First-principles data

r2SCAN predicts that the (110) surface of Hf2ZrIrN (space group Cmcm) (9.3 Å film) has a work function of 3.5 eV.
r2SCAN predicts that bismuth substituting for tantalum in a sheet of Hf2TaSSe5 (on 1 of 5 sublattice sites) has a work function of 5.1 eV.
PBEsol+SOC predicts that UPb2(100) surface (space group Cmmm) (4.5 Å thick film) has a work function of 4.0 eV.
optB86b-vdW gives Fe5Al6(001) surface (space group Immm) (17.7 Å thick film) a work function of 4.7 eV.
HISS predicts that Mg6Ir2Ag(11-20) surface (space group P-3m1) (6.8 Å thick film) has a work function of 4.0 eV.
PBEsol gives Ta2WMn(110) surface (space group Fm-3m) (11.1 Å thick film) a work function of 4.8 eV.
r2SCAN predicts that CaAg3In(100) surface (space group I4mm) (10.3 Å thick film) has a work function of 3.6 eV.
r²SCAN+rVV10 predicts that a free-standing 2D crystal of TaMo2Se6 (space group Cm) (2-layer-thick film) has a work function of 5.6 eV.
r2SCAN gives La2Ni2Ga(010) surface (space group C2/c) (5.5 Å thick film) a work function of 2.6 eV.
HSEsol gives Nb6CP2(110) surface (space group C2/m) (12.7 Å thick film) a work function of 3.7 eV.
PBEsol gives a thin film exposing the (100) face of HfAgZn (~8 Å thick, indexed on the ordered crystal's axes, outermost Ag replaced by Pd) a work function of 4.1 eV.
LDA gives a free-standing 2D crystal of RhNi3Se8 (space group P-3m1) (1-layer-thick film) (remark: doubtful) a work function of 5.6 eV.